- TiNi4Cu3 [Fmmm], V substituting for Ti, 1 in 4: r2SCAN+SOC substitution energy 0.84 eV